Simulation summary

AgF6KZr (P312) by DFT-PBEsol → formation energy from the elements -2.9 eV per atom